TaW₃Mo₄ (Immm); PET-MAD-S 1.6 (machine-learned potential); Hill-averaged shear modulus GH 100.1 GPa; E_VRH 257.4 GPa; Poisson's ratio (Voigt–Reuss–Hill average) 0.286; polycrystalline longitudinal sound velocity 4.811 km/s; polycrystalline transverse sound velocity 2.634 km/s; Debye temperature from elastic constants 346.6 K
InGa₅Sb₆ (P3m1), neutral Ga-site vacancy (site 5 of 5), 36-atom host supercell, chemical potentials taken from the elemental phases; BLYP (remark: doubtful: it includes the strain energy of another functional's geometry); formation enthalpy 1.2 eV
Ru₂ZnO₆ (P4₂/mnm), Ir at the Ru position, on 1 of 8 sublattice sites; PET-MAD-S 1.6 (machine-learned potential); substitutional energy 0.6 eV
CaY₂Au₂CuIn₃ (110) surface (Amm2), film 5.4 angstroms in thickness; r2SCAN (remark: doubtful); D(E) averaged from about 0.2 eV below to about 0.2 eV above EF 0.685 states/eV per atom
Si₂C (110) surface (I4₁/amd), film 6.9 angstroms in thickness; r2SCAN (remark: doubtful: the reference from which the result counts may be unsound); E_surf 2.1 J/m2
Tl₄ZrS₄ (C2/m), O at the S position (2-fold site), on 1 of 12 sublattice sites; rVV10; substitutional energy -1.9 eV
ordered Hg₀.₅Zn₀.₅Se (110) surface (I4̄2d), film 6.3 angstroms in thickness; N12-SX; calculated E_gap 2.1 eV
ScGeSe (P4/nmm); HSE06; bulk modulus 86 GPa